Computed values

tetragonal Co8LuYb3 (P-4m2)
functional: HSE
remark: doubtful: it includes the strain energy of another functional's geometry
excess enthalpy over a mechanical mixture of Fd-3m YbCo2 and Fd-3m LuCo2: 2.264 meV per atom